Al3Ti [I4/mmm], free-standing 1.33 nm diameter [110] nanowire, D022 structure, 48 atoms per repeat, as Al36Ti12 by r2SCAN -> share of the bulk's bonds lost in the ideal cut (bonds of up to 3.24 Å) 19 %, share of undercoordinated atoms in the ideal cut 58 %
HF-mediated Si–O bond scission in the SiO$_2$ model cluster SiF$_3$-OSiH$_3$ in water, 1 further explicit water, etchant at 1 mol/L, associative path by r2SCAN-D4/SMD//B3LYP-D4 (remark: this method missed its lab check) -> Gibbs energy barrier at 25 °C (largest rise from the reactants or any minimum reached first) 55.9 kJ/mol, log10 of the Eyring rate per bond in s⁻¹ (25 °C, 1 mol/L of etchant) 3.0
Zr [P6$_3$/mmc, No. 194], Co on Zr's site at the I2 stacking fault on (0001) by RPBE on r2SCAN geometries (remark: not checked against measurements; a lower structure may be missing) -> segregation energy (on the site nearest the fault plane, negative if bound) 0.066 eV, segregation energy (on the lowest site near the fault, negative if bound) -0.130 eV
the reaction Ru(OH)* → Ru* + OH* on Al/Ru-terminated RuAl(110) by rev-vdW-DF2 (remark: this method puts whole depositions too far uphill) -> reaction energy (each species adsorbed separately) 0.05 eV
AlAs:C (F-43m, N_C = 6.8×10²⁰ cm⁻³, 3.12% of As sites), periodic array of neutral dopants, at the undoped r2SCAN lattice, no spin-orbit coupling by LAK on r2SCAN geometries (remark: not checked against measurements) -> shift on doping of the lowest level into which the conduction band edge splits 0.013 eV, spectral weight of the lowest level into which the conduction band edge splits 66 %, shift on doping of the second-lowest level into which the conduction band edge splits 0.100 eV, spectral weight of the second-lowest level into which the conduction band edge splits 31 %
anatase TiO$_2$(001) without adsorbates, etch step CF4(g) → CF3 (on 1 O and 1 Ti) + F (on 1 Ti), with the surface's Ti-O parted (CF4 breaking its C-F bond), 1.28 nm² cell by RPBE//r2SCAN+rVV10 (remark: not checked against measurements; the surface is metastable, as it has a lower form) -> adsorption energy before reaction (negative if bound) 0.27 eV, reaction energy (from the separated reactants to the product) -1.79 eV
diamond-cubic Ge, substitutional Co, at the measured lattice, charge -1, spin 1, about C3v symmetry, nucleus: Ge with 4 Ge at 2.44 to 2.46 Å, 3.98 Å from the atom with the most spin, mean of 6 alike by r2SCAN on HSE06 geometries (remark: sensitive to the k-mesh; the isotropic part lacks core polarization) -> isotropic ⁷³Ge hyperfine coupling a -7.14 MHz, axial ⁷³Ge hyperfine coupling b (A∥ = a + 2b) -0.47 MHz
MgO [Fm-3m, No. 225], defect pair of substitutional N on the O site and substitutional N on the O site, charge +3, spin 1/2, about C2v symmetry, nucleus: O with 6 Mg at 1.91 to 2.18 Å, 3.03 Å from the atom with the most spin, mean of 2 alike by DD-PBE0 on HSE06 geometries -> isotropic ¹⁷O hyperfine coupling a -1.41 MHz, axial ¹⁷O hyperfine coupling b (A∥ = a + 2b) -1.05 MHz, quadrupole coupling eQVzz/h of ¹⁷O -0.63 MHz, net spin on the atom (in its Voronoi cell) 0.005 electrons
CH$_2$CCHCCH(ads) on NiAl(100) with Al termination by detailed balance with unit sticking on r2SCAN+rVV10//rev-vdW-DF2 (remark: the same calculation in rev-vdW-DF2 missed its lab check on binding energies) -> log10 of the desorption rate constant in s⁻¹ (200 °C) -31.3, log10 of the desorption rate constant in s⁻¹ (300 °C) -22.3, log10 of the desorption rate constant in s⁻¹ (400 °C) -16.0
rutile SnO$_2$ [P4$_2$/mnm, No. 136], Fe interstitial, charge +2, 4 unpaired electrons by r2SCAN + T-matrix (remark: not checked against measurements; the defect's scattering is probably a little low; a charged defect's resonance can depend on the cell's size; leaves out scattering by the defect's spin or reorientation) -> lowest resonant phonon-scattering frequency (sharp or broad, from the scattering phase shifts) 2.9 THz
the gas-phase ion-pair formation e⁻ + CoCp(OH2) → CoCp⁻ + H2O⁺ + e⁻ by CCSD(T)//ωB97X-D3(BJ) (remark: not checked against measurements; some of this molecule's thresholds have a large triples correction; a structure keeps a stray imaginary mode) -> thermochemical threshold energy at 0 K 12.66 eV
single manganese atom on the (111) face of palladium by r2SCAN+rVV10 (remark: this method missed its lab check on metal adatoms; the slab's magnetism may be an artefact) -> adsorption energy from the free atom (negative if bound) -3.829 eV
4H-SiC [P63mc], Pd on Si's site, 4H polytype, hexagonal (h) Si site, charge +2, no free-carrier scattering, averaged over directions by r2SCAN + T-matrix and Boltzmann transport (remark: this method missed its lab check on dopants that give free carriers; the defect's scattering is probably a little low) -> threshold defect concentration (lowering the lattice thermal conductivity at 300 K by 10%) 1.3e+18 cm⁻³, threshold defect concentration (lowering the lattice thermal conductivity at 300 K by 50%) 4.7e+19 cm⁻³
α-cristobalite SiO$_2$(101) with 4.9 × 10¹⁴ NH$_2$ cm⁻², etch step (*O)2SiF2 + HF(g) → (*O)SiF3 + *OH (HF breaking the Si-O back bond; once the site has reacted with 1 HF), 1.63 nm² cell by r2SCAN+rVV10 (remark: the surface is metastable, as it has a lower form) -> zero-point correction to the activation barrier (from the adsorbed state) -0.07 eV, zero-point correction to the transition-state energy (relative to the separated reactants) 0.01 eV, zero-point correction to the adsorption energy before reaction 0.08 eV, zero-point correction to the reaction energy (from the separated reactants to the product) 0.10 eV
amorphous Ga-Zn oxide (Ga:Zn = 5:1), O atom (bonded to 3 Ga; 3.92 Å from the defect) at interstitial H (charge +1; as a hydroxyl; nearest metals Ga at 2.3 Å, Ga at 2.4 Å, Ga at 2.7 Å, Ga at 2.9 Å and Ga at 3.0 Å) by LAK on r2SCAN geometries (remark: such values missed their lab check; a learned potential made the glass) -> quadrupole coupling C_Q of ¹⁷O 4.20 MHz
free-standing (0001) film of 4 cation layers cut from hexagonal (P-3m1) La$_2$O$_3$, indexed on a 3.9 × 3.9 × 6.1 Å cell, 2×2 cell, with 2 × (O added as a peroxide) on each face per 53 Å² cell by r2SCAN+rVV10 (remark: not checked against measurements) -> spacing between cation layers 1 and 2 (counted from the surface, mean of both faces) 3.388 Å, spacing between cation layers 2 and 3 (counted from the surface, mean of both faces) 3.126 Å